First-principles data

At the AM05 level, La2Mg (Cmcm, orthorhombic) ((001) in-plane biaxial strain of +1%) shows a DOS near EF (about ±0.2 eV) of 1.190 states/eV per atom.

At the DFT (PBEsol) level, Cs3OI (Pm-3m, cubic) (cell parameters taken from Rb3OI) shows a calculated smallest valence-to-conduction band gap at the same k-point of 0.433 eV.

At the r²SCAN+rVV10 level, PtIrMo6 (Pm-3, cubic) (remark: doubtful: it includes the strain energy of another functional's geometry) shows a heat of formation of -0.09 eV atom⁻¹.

According to PET-MAD-S 1.6 (machine-learned potential), CuRb5SbAs (R3m, rhombohedral) (remark: without LO-TO splitting) has a highest Γ-point phonon frequency of 253 cm⁻¹.

At the hybrid DFT (HSE06) level, AlTlPAs (Cm, monoclinic) (cell parameters taken from InAlPAs) shows a calculated E_gap of 1.03 eV.

At the BEEF-vdW level, ordered Ga0.25Al0.75N (R3m, rhombohedral) ((0001) in-plane biaxial strain of -1%) shows an E(ε) − E(0) of 3.342 meV per atom and an average in-plane stress (tensile positive) of -4.818 GPa.

At the DFT (r2SCAN) level, Cu4In3YO8 (R-3m, rhombohedral) shows a mean κ_lat (T = 300 K) of 12.79 W/(m·K), a lattice thermal conductivity κ⊥ (normal to c) at room temperature of 11.44 W/(m·K), a c-axis lattice thermal conductivity at room temperature of 15.48 W/(m·K) and a Tr(κL)/3 at room temperature with zero isotopic mass variance of 12.97 W/(m·K).

At the MACE-MPA-0 (machine-learned potential) level, TlSb2O4Br (P4/mmm, tetragonal) shows a heat of formation of -1.19 eV atom⁻¹.

According to vdW-DF-cx, TaTiB2 (Amm2, orthorhombic) has a heat of formation of -0.89 eV atom⁻¹.

At the DFT (r2SCAN) level, Sc2Si (P6_3/mmc, hexagonal) shows a minimum optical phonon frequency ω_min at the Γ point (imaginary modes negative) of 147.6 cm⁻¹.

At the DFT (PBEsol) level, Ag2CuC3N3S3 (Cm, monoclinic) (under biaxial strain of +3.6% in the (001) plane, other dimensions fixed) shows a minimum optical phonon frequency ω_min at the Γ point (imaginary modes negative) of 38.62 cm⁻¹, a mean electronic dielectric constant ε∞ of 3.970 and a mean long-wavelength refractive index of 1.992.

At the hybrid DFT (HSE06) level, BSe (Fm-3m) shows a DOS near EF (about ±0.2 eV) of 0.224 states/eV per atom and a mean Fermi velocity ⟨vF⟩ of 16.82 10⁵ m/s.

At the TASK level, Pb2Cd2SeTe3 (R3m, rhombohedral) shows an electron effective mass of 0.71 m_0.

According to DFT (PBEsol), Sr5BaSSe3Te2 (Cm, monoclinic) (-2.4% axial strain along [100] at fixed cross-section) has a minimum optical phonon frequency ω_min at the Γ point (imaginary modes negative) of 47.03 cm⁻¹.

According to M11, Cs2FeCdC6N6 (Fm-3m) (at 4 GPa) has a calculated E_gap of 10.35 eV.

At the LDA+U level, FeLiF6 (R-3, rhombohedral) (+5.4% [0001]/[11-20] shear strain) (remark: doubtful: it relaxed to a cell whose proportions differ from the given one's by over 8%) shows a largest local spin magnetic moment μ_spin of 2.640 μ_B, an E(ε) − E(0) of 3.191 meV per atom and a shearing stress (τ) of 1.917 GPa.